DFT results

tetragonal WPd6Ga [P4/mmm, #123] by MACE-MPA-0 (machine-learned potential) (remark: without LO-TO splitting) -> highest phonon wavenumber at q = 0 (without LO–TO splitting) 223 cm^-1